PtTi15O32 (space group I-4m2), (100) surface, on: cation by r2SCAN+U → energy of adsorption of H₂O at a metal or metalloid ion site -1.26 eV, energy of adsorption of NH₃ at a metal or metalloid ion site -2.13 eV, adsorption energy difference (H₂O minus NH₃) at a metal or metalloid cation site 0.87 eV